the (010) monoclinic zirconia surface (P2₁/c) (film 10.5 angstroms in thickness) was studied in CHGNet 0.3.0 (machine-learned potential), where its surface energy γ equals 1.58 J/m^2. In experiments on ZrO2 (monoclinic, P21/c), the mean surface energy is 3.4 J/m² (surface enthalpy, anhydrous surface, averaged over facets, calorimetry on nanoparticles). Within PET-OMat-S (machine-learned potential), the (010) surface of FeAs2 (Pnnm) (12.0 Å film) is found to have a surface energy γ of 1.13 J/m^2. the (110) tetragonal ScAlN₂ surface (P4/mmm) (film 4.3 angstroms in thickness) was studied in PET-MAD-S 1.6+D3(BJ) (machine-learned potential), where its surface energy γ equals 1.57 J/m^2. Within PBEsol, the (111) surface of vacancy-ordered double perovskite Cs2SnBr6 (Fm-3m) (12.5 Å film) is found to have a surface energy γ of 0.07 J/m^2. The (100) surface of TiTaO4 (I-4m2) (5.9 Å film) was studied in PBE, where its surface energy γ equals 0.76 J/m^2. the (11-20) trigonal LiBSe₂ surface (P3m1) (film 8.8 angstroms in thickness) was studied in PET-MAD-S 1.6 (machine-learned potential), where its surface energy γ equals -0.36 J/m^2. Within PBE, the (001) tetragonal Ta₂NbC₃ surface (I4/mmm) (film 13.5 angstroms in thickness) is found to have a surface energy γ of 1.43 J/m^2. the (001) monoclinic MgZn surface (C2/m) (film 9.2 angstroms in thickness) was studied in PET-MAD-S 1.6 (machine-learned potential), where its surface energy γ equals 0.87 J/m^2. The (001) facet of orthorhombic CrB (chromium monoboride) (Cmcm) (film 10.1 angstroms in thickness) was studied in PBEsol (remark: doubtful), where its surface energy γ equals 4.39 J/m^2. Within PBE, the (100) surface of SrHfRu2Ge2 (Pmn21) (4.4 Å film) is found to have a surface energy γ of 0.96 J/m^2. the (001) monoclinic PtCu₂Al₂ surface (C2/m) (film 8.9 angstroms in thickness) was studied in EAM (force field), where its surface energy γ equals 1.69 J/m^2. The (001) surface of tetragonal WSi2 (I4/mmm) (15.6 Å film) was studied in AM05 (remark: doubtful: it includes the strain energy of another functional's geometry), where its surface energy γ equals 2.97 J/m^2.